DFT results

According to HSE06, GaAl<sub>4</sub>P<sub>2</sub>As<sub>3</sub> (space group I-4m2) (-0.75% strain applied along the [110] axis) has a theoretical min. direct gap of 2.252 eV.

At the HSE12s level, SrTiPt (space group P4/nmm) (remark: without LO-TO splitting) shows a highest optical phonon frequency at Γ of 277 cm-1.

According to HSE06, Br3K2Rb (space group P-3m1) (lattice fixed to that of RbK2I3) has a mean nearest-neighbour distance of 3.610 Å and a ⟨d⟩ from the Br site to its 6 NNs of 3.624 Å.

At the r²SCAN level, Li<sub>2</sub>SrSiS<sub>4</sub> (space group I-42m) shows a lowest Γ-point phonon frequency excluding acoustic modes (imaginary reported as negative) of 112.8 cm-1, an average ε<sub>∞</sub> of 4.301, a polarization-averaged long-wavelength refractive index of 2.074 and an optical anisotropy Δn (n<sub>e</sub> − n<sub>o</sub>) of 0.000.

According to PBEsol, Ca<sub>2</sub>Zn<sub>2</sub>GeSn (space group P-6m2) (same cell size and shape as Sr<sub>2</sub>Zn<sub>2</sub>GeSn) has a mean nearest-neighbour distance of 2.830 Å and a ⟨d⟩ from the Ca site to its 12 NNs of 3.404 Å.

According to r²SCAN, Mg<sub>3</sub>BN<sub>3</sub> (magnesium boron nitride) (space group P4/mmm) (ε<sub>biax</sub> = -2% in the (001) plane) has a theoretical band gap E<sub>g</sub> of 0.83 eV.

According to PBEsol, AgRhCuSi (space group F-43m) has a cell volume per atom of 13.3 Å3/atom.

According to HISS, W<sub>2</sub>Ta<sub>3</sub> (space group C2/m) has a theoretical band gap E<sub>g</sub> of 0.00 eV.

According to r2SCAN+rVV10, cubic Heusler Mn<sub>3</sub>Ga (remark: not the ground state) has a density of electronic states g(E) within roughly 0.2 eV on either side of the Fermi level of 0.843 states/eV per atom, a mean Fermi velocity ⟨v<sub>F</sub>⟩ of 3.436 10⁵ m/s, a degree of spin polarisation around E<sub>F</sub> of -45.27 % and a maximum site-projected spin moment of 3.544 μ_B. In the lab, Mn3Ga (D0_22, I4/mmm) shows an ordered moment of 3.29 μB (for Mn, 2b site, total magnitude, tilted 21 deg from c-axis, neutron diffraction).

At the r2SCAN+rVV10 level, BeZn<sub>3</sub>S<sub>2</sub>Se<sub>2</sub> (space group Amm2) shows a theoretical band gap E<sub>g</sub> of 2.58 eV.

According to MACE-MPA-0 (machine-learned potential), SrPdAuSi<sub>2</sub> (space group I-4m2) (-1.2% strain applied along the [110] axis) has an energy difference ΔE with respect to the unstrained lattice of 0.609 meV atom⁻¹ and a uniaxial stress (tension positive) of -0.843 GPa.

According to AK13, TiIrZnAl (space group F-43m) has an optical anisotropy Δn (n<sub>e</sub> − n<sub>o</sub>) of 0.000.